Calculated properties

TeSe3O [P1], +1% biaxial strain in the (010) plane / HSE06 hybrid DFT (remark: doubtful: two programs disagree under PBEsol) / shortest Te nearest-neighbour distance: 1.824 Å / distance from tellurium to the furthest atom in its first coordination sphere: 2.671 Å